First-principles data

Our DFT code (PBEsol) run on Si: silicon with 1 Cu and 2 H added, and 1 Si removed, in charge state −1, structure f87fcd finished: energy from the start = 0.68 eV
HSE06+D3 run on MgSnI4 (C2/m) finished: net magnetic moment = 0.00 μB per atom
r2SCAN meta-GGA run on La2RhPt (Pm-3m), (111) surface finished: surface energy = 0.90 J/m²
r2SCAN meta-GGA run on hexagonal Cs-La-Au compound CsLaAu4 (P6/mmm, #191) finished: calculated band gap = 0.00 eV
an estimate of Eu²⁺'s light (r2SCAN+U ΔSCF and a learned potential's force constants) run on orthorhombic SrCaSiSe2S2 (Pnma, #62) finished: estimated Stokes shift of Eu²⁺ = 0.29 eV, estimated width of Eu²⁺'s emission band at 300 K = 211 meV
HSE06 hybrid DFT run on BaCu2AsF (R-3m) finished: net magnetic moment = 0.00 μB per atom
r2SCAN meta-GGA run on Na2PtH6 (Fm-3m) finished: density = 4.28 g/cm³, energy above competing phases = -87 meV/atom, cohesive energy = 2.86 eV/atom
r2SCAN meta-GGA run on Sr3Sc2O6 (R-3c) finished: net magnetic moment = 0.00 μB per atom
DFT (PBE) run on tetragonal sodium copper selenide NaCu2Se2 (I4/mmm, #139), (001) slab finished: surface energy = 0.16 J/m²
VASP (PBEsol with hybrid band edges) run on crystal of silicon grown at 1200 °C with gallium impurities at a density of 10^20.3 cm⁻³ finished: log10 of the holes per cm³ = 20.30, acceptor level = 0.0431 eV, supersaturation = 0.156 eV
HSE06, with the vacuum from r2SCAN+rVV10 run on tetragonal magnesium gallium selenide (MgGa2Se4) (I-42m, #121), (101) slab finished: ionisation energy by HSE06 at the most stable face = 6.75 eV, electron affinity by HSE06 = 4.46 eV
DFT (PBE) run on tetragonal Ti-Ir compound Ti2Ir (I4/mmm, #139) finished: formation energy = -0.71 eV per atom
r2SCAN meta-GGA run on cubic Rh-Cu compound RhCu7 (Fm-3m, #225) finished: formation energy = 0.00 eV per atom
HSE06 hybrid DFT run on hexagonal sodium sulphide (Na2S) (P63/mmc, #194) finished: calculated least direct gap = 2.75 eV
r2SCAN meta-GGA run on hexagonal calcium palladium arsenide CaPdAs (P63/mmc, #194), (10-12) slab finished: work function = 4.14 eV
band alignment in G0W0 (on r2SCAN's bands) run on WMo2O9 (P21/m), (001) surface finished: ionisation energy by G0W0 = 9.69 eV, electron affinity by G0W0 at the most stable face = 6.37 eV
r2SCAN meta-GGA run on orthorhombic perovskite sodium magnesium hydride finished: density = 1.52 g/cm³, energy above competing phases = -16 meV/atom, cohesive energy = 2.26 eV/atom
r2SCAN meta-GGA run on hexagonal lanthanum yttrium fluoride LaYF6 (P-6, #174) finished: net magnetic moment = 0.00 μB per atom
G0W0 from r2SCAN run on trigonal lithium lead zinc chloride Li2PbZn3Cl12 (P-31m, #162) finished: calculated band gap by G0W0 = 3.78 eV
DFT (PBE) run on cubic Ba-Pd-Pt compound Ba2PdPt (Fm-3m, #225), (111) slab finished: surface energy = 0.48 J/m²
r2SCAN meta-GGA run on orthorhombic lanthanum nitride (LaN) (Pnma, #62) finished: net magnetic moment = 0.00 μB per atom
RPBE run on monoclinic rhodium palladium silicide RhPdSi2 (P21/m, #11), (012) slab finished: adsorption energy of H by RPBE = -0.59 eV, adsorption energy of CO by RPBE = -0.81 eV, adsorption energy of H less that of CO by RPBE = 0.22 eV
r2SCAN+rVV10 run on trigonal lead cadmium iodide PbCdI3 (P-31m, #162) finished: calculated band gap = 1.06 eV
r2SCAN meta-GGA run on Na2SbF5 (P1) finished: density = 3.62 g/cm³ [experiment: Na2SbF5 (orthorhombic, P212121): density 3.541 g/cm³ (X-ray)]